Crystal & Case & Method & Remark & Result \\
\hline
gas-phase reaction Zr(NMe2)3(hfac) → Zr(NMe2)3 + hfac & hfac: hexafluoroacetylacetonato & a collision-limit estimate on PBE0-D3(BJ) & not checked against measurements & log10(k∞,max/s⁻¹) at 200 °C -36.3; log10(k∞,max/s⁻¹) at 300 °C -26.2; log10(k∞,max/s⁻¹) at 400 °C -19.2 \\
cubic gallium arsenide & point defect N_i, net charge -1 e & r2SCAN meta-GGA & such values missed their lab check, which had only other elements; one k-point can split like atoms by about 0.3 eV & initial-state Ga 2p BE shift vs. pristine bulk (one atom at 1.9 Å from the defect center, lower-valued of 2 distinct environments there) -0.92 eV; initial-state chemical shift of the gallium 2p binding energy, referenced to the perfect lattice, for the atom with the higher value of 2 distinct kinds lying 1.9 Å from the centre of the defect -0.81 eV; initial-state Ga 2p core-level binding-energy shift relative to the perfect crystal, averaged over 2 atoms 3.4 Å from the defect center -0.74 eV; initial-state Ga 2p core-level binding-energy shift relative to the perfect crystal, averaged over 2 atoms 3.8 Å from the defect center -0.24 eV \\
amorphous HfO2 with 6.7 OH/nm² & reaction O-H* + Ru(tmm)(CO)3 → O-Ru(CO)3(tmm·H)* (Ru(tmm)(CO)3 = tricarbonyl(trimethylenemethane)ruthenium) at a full inhibitor layer of (dimethylamino)trimethylsilane (bound by SiMe3(NMe2) + H* → SiC3H9* + C2H7N; 2.5 per nm²), simulation cell cross-section 1.19 nm² & ωB97M-V//r2SCAN+rVV10 & not checked against measurements; from a constrained structure, not a true saddle; one patch of a glass that a learned potential made & apparent barrier (transition state vs. separated reactants) 1.52 eV; activation barrier relative to the adsorbed state 2.34 eV; transition-state energy difference between the inhibited and uninhibited surfaces (inhibited − uninhibited, each at its best site) 0.97 eV \\
SiOCH, modeled as methylated amorphous SiO2 with 2.8 Si-CH3 and 1.4 OH per nm² & inhibitor layer of isopropanol (bound by iPrOH + OH* → C3H7O* + H2O), simulation cell cross-section 1.45 nm² & rev-vdW-DF2//r2SCAN+rVV10 & r2SCAN+rVV10 missed its lab check on layers' densities and losses; another form might fill its gaps; one patch of a glass that a learned potential made; the slab may have a lower form; this layer may not form & saturated surface coverage, with filling stopped when sites run out or the energy gain per further molecule is more than 0.5 eV below that of the first 0.7 molecules per nm² \\
gaseous Mo(CO)5(CNMe) & name: pentacarbonyl(methyl isocyanide)molybdenum & ωB97M-V//ωB97X-D3(BJ) & - & energy change of the cation on relaxation from the neutral geometry -0.32 eV \\
bare Mo(110) & C atom (in C2H6N; bonded to 3 H and N; one of 2 alike) of the adsorbed product of the step SiMe3* → SiMe2* + Me* (earlier: SiMe3(NMe2) dissociates at its bond to NMe2), coverage 0.89 per nm² & PBEsol ΔSCF on r2SCAN+rVV10 geometries & its lab check passed, but had no case like this; the product may have lower forms & C 1s core-level binding energy (CLBE, Fermi-level reference, aligned to one measured peak) 285.34 eV \\
F at the Mo(110)/α-quartz SiO2(0001) coincidence interface with O-terminated SiO2 & solute coverage 1 atom per 1.19 nm², 17:6 coincidence cell, 4.7° rotation, SiO2 strained -0.9% and -4.3% & RPBE & the same calculation in r2SCAN missed its lab check; an idealized interface, with no sites tried inside the SiO2; the partner has distorted; the conductor would break within itself first; the fracture surfaces are metastable; the bare oxygen-rich face may have a lower form & Rice-Wang change in work of separation per solute atom, solute on the Mo fracture surface (negative if embrittling) -1.39 eV \\
Al(CH3CH(CH2)CH3)F2* decomposition to Al(CH3CH(CH2)CH3)F* + F* over the Al/Rh-terminated (110) surface of RhAl & - & RPBE//rev-vdW-DF2 & - & E_TS − E_IS, with the adsorbed reactant as initial state 0.61 eV; E_TS − E(gas-phase reactant) -0.39 eV \\